First-principles data

With DFT-r2SCAN, we obtain for a neutral missing ruthenium atom (VRu) (next to 1 Pt, 5 Ru and 7 Ta) in PtRu6Ta5 (C2/m) (24-atom cell) an average outward movement of the atoms coordinating the defect site of -0.033 Å and a displacement d_max of the most displaced host atom of 0.187 Å.

With r2SCAN+SOC, we obtain for the (11-20) surface of Hf2PdP2 (P63/mmc) (7.8 Å film) (remark: doubtful: it includes the strain energy of another functional's geometry) an E_surf of 1.40 J/m².

Calculations on neutral interstitial chlorine (Cl_i) in K2RbCsCl4 (P2/m) (32-atom cell, from the pure elements) with DFT-r2SCAN yield an energy of formation of 0.92 eV.

With SevenNet-l3i5 (machine-learned potential), we obtain for a neutral missing titanium atom (Va_Ti) (site 2 of 3) in VTi6ZrN4 (Amm2) (24-atom cell, from the pure elements) an energy of formation of 3.19 eV.

With DFT-HSE06, we obtain for GaLuY6O (F-43m) (remark: doubtful: it includes the strain energy of another functional's geometry) an E_f of -0.74 eV per atom.

With DFT-r2SCAN, we obtain for Cs4FeO3 (P-1) a maximum local spin moment of 3.264 μB.

With DFT-HSE06, we obtain for indium incorporated on the zirconium sublattice (InZr) in ZrSnK2Se4 (P2/m) (1 in 4) a calculated widest DOS gap near the Fermi level EF of 0.389 eV and a calculated energy separation between the highest filled and lowest empty states of 0.000 eV.

Calculations on a film, in (10-10) orientation, of AuV6 (about 10 Å thick ({541} on the underlying cubic axes)) with DFT-HSE06 yield an electron work function of 4.28 eV.

Calculations on AuAg5Zn6 (Cmmm) with PET-OMat-S (machine-learned potential) yield an E_f of -0.09 eV per atom.

Calculations on tin incorporated on the germanium sublattice (SnGe) in FeYGe (I4/mmm) (1 in 10) with DFT-PBEsol yield a lattice constant a of 4.035 Å, a lattice parameter c of 13.34 Å, a ⟨dNN⟩ (dopant site, 4-fold coordination) of 2.593 Å and a change in cell volume per atom of 1.648 %.

Calculations on Au5LuY2 (Amm2) with DFT-r2SCAN yield a mean density of states in a window of roughly ±0.4 eV centred on EF of 0.514 states/eV per atom and a highest Gamma-point phonon wavenumber of the calculated cell of 149.3 1/cm.

With DFT (LDA), we obtain for SnPtY (P-62m) a mean density of states in a window of roughly ±0.2 eV centred on EF of 0.327 states/eV per atom.

Calculations on the (110) surface of LaCu2F6 (C2/m) (14.7 Å film) with DFT-PBEsol yield a maximum local spin moment of 0.462 μB.

With r2SCAN+SOC, we obtain for Al substituting for Zn in BaZnSn (P63/mmc) (1 in 8) a mean density of states in a window of roughly ±0.4 eV centred on EF of 0.353 states/eV per atom.

Calculations on a (110)-oriented surface of protactinium(IV) chloride (I4_1/amd) (8.8 Å film) with DFT-PBEsol (remark: doubtful) yield a magnetic moment per atom of 0.20 μB/atom.

Calculations on TcLiF6 (Fm-3m) with DFT-PBEsol yield a mean density of states in a window of roughly ±0.4 eV centred on EF of 0.997 states/eV per atom.

Calculations on Sn2GeSi (P-3m1) with DFT-HSE06 yield a mean density of states in a window of roughly ±0.2 eV centred on EF of 0.153 states/eV per atom.

Calculations on RuW2Ta3 (P4/mmm) with DFT-r2SCAN yield a mean density of states in a window of roughly ±0.2 eV centred on EF of 0.485 states/eV per atom.

With DFT-r2SCAN, we obtain for a (11-20)-oriented surface of Hg2NaKBr6 (R-3) (10.7 Å film) an average nearest-neighbour interatomic distance of 2.678 Å, a separation of the film's two opposite outermost atomic planes of 10.18 Å and a minimum atomic pair distance r_min of 2.495 Å.

Calculations on Fr4HfTe4 (I-42m) with DFT-HSE06 yield a calculated minimum direct band gap of 2.973 eV and a harmonic average of the effective mass of holes over crystal directions of 1.507 mₑ.

With r2SCAN+rVV10, we obtain for a (11-20)-oriented surface of NiRu2Mo3 (P-6m2) (4.1 Å film) (remark: doubtful) a mean density of states in a window of roughly ±0.2 eV centred on EF of 1.062 states/eV per atom.

With DFT-PBEsol, we obtain for P substituting for S in Ag3VSSe3 (R3m) (1 in 4) a calculated widest DOS gap near the Fermi level EF of 0.469 eV and a calculated energy separation between the highest filled and lowest empty states of 0.000 eV.

Calculations on WNi4 (I4/m) with DFT-HSE06 yield a mean density of states in a window of roughly ±0.4 eV centred on EF of 0.533 states/eV per atom.

Calculations on IrRe3Ta4 (Pmmm) with PET-OMAD-S (machine-learned potential) yield a VRH shear modulus G of 108.3 GPa, a Young's modulus (Voigt–Reuss–Hill average) of 287.4 GPa, a highest Gamma-point phonon wavenumber of the calculated cell of 201.7 1/cm, a νH of 0.327, a speed of sound (longitudinal, polycrystalline) of 4.683 km s⁻¹ and a vt (polycrystal) of 2.373 km s⁻¹.